Calculated properties

According to MACE-MPA-0 (machine-learned potential), the V_O[0] defect (site 2 of 2) in 4H-BaRuO3 in No. 194 (40-atom cell, from the pure elements) has a formation energy E_f of 3.94 eV.
According to PBE, the V_Cu[0] defect in Ni-Cu compound Ni2Cu in No. 164 (27-atom cell, Ni-rich) has a formation energy E_f of 1.31 eV.
At the PBE+D3(BJ) level, a neutral Se vacancy (site 2 of 3) in Pt2SSe3 in P3m1 (24-atom cell, from the pure elements) shows a formation energy E_f of 2.00 eV.
At the SevenNet-l3i5+D3(BJ) (machine-learned potential) level, the V_Ge[0] defect in beta-Ge3N4 (28-atom cell, N-rich) shows a formation energy E_f of 9.05 eV.